Simulation summary

r2SCAN gives zinc-blende CdSe [F-43m, no. 216] an E − E_WZ of 0.11 meV atom⁻¹.